Calculated properties

Calculations on the reaction H2* → 2 H* on Ru(0001) precovered with 1.3 dmpd per nm² (1.59 nm² cell, dmpd: 2,4-dimethylpentadienyl) with harmonic transition-state theory on optB88-vdW//rev-vdW-DF2 (remark: the same calculation in rev-vdW-DF2 missed its lab check on clean surfaces' barriers) yield a log10(kf/s⁻¹) at 200 °C of 11.5, a log10(kf/s⁻¹) at 300 °C of 11.8, a log10(kf/s⁻¹) at 400 °C of 12.0, a log10 of the reverse reaction rate per site in s⁻¹ at unit coverages and 300 °C of 7.7 and a log10 γ (reaction probability per gas-phase collision with the surface, no blocking by the layer, 300 °C) of 0.0.